DFT results

G0W0+BSE predicts that HP3-SiS2 has a BSE refractive index at 589 nm of 2.357.